First-principles data

1. Al3Sc (space group Pm-3m), free-standing 1.42 nm thick (111) film, 6 atomic layers: RPBE on rescaled r2SCAN geometries (remark: not checked against measurements) excess energy with respect to bulk at 0 K 0.172 eV/atom, excess energy normalized by the nominal surface area at 0 K 1.11 J m-2
2. NiSi (space group Pnma), freestanding NW (wire axis ∥ [001], D = 0.74 nm), wire stoichiometry Ni<sub>10</sub>Si<sub>10</sub>, 20 atoms in the 1D unit cell: RPBE on rescaled r2SCAN geometries (remark: not checked against measurements; partly reconstructed from the ideal cut) excess energy with respect to bulk at 0 K 0.704 eV/atom, excess energy normalized by the nominal surface area at 0 K 1.69 J m-2
3. AlTi (space group P4/mmm), freestanding 0.61 nm (001) film, 3 atomic monolayers, Al termination top and bottom, 4-atom cell indexing: RPBE on rescaled r2SCAN geometries (remark: not checked against measurements) formation energy per atom relative to the bulk compound at 0 K (chemical potential of excess atoms taken from aluminum metal) 0.388 eV/atom, excess energy normalised by nominal surface area (T = 0 K, extra atoms referred to aluminum metal) 1.15 J m-2
4. Au (space group Fm-3m), freestanding NW (wire axis ∥ [100], D = 1.32 nm), 32 atoms per period: PBEsol on rescaled r2SCAN geometries (remark: not checked against measurements) excess energy with respect to bulk at 0 K 0.426 eV/atom, excess energy normalized by the nominal surface area at 0 K 1.31 J m-2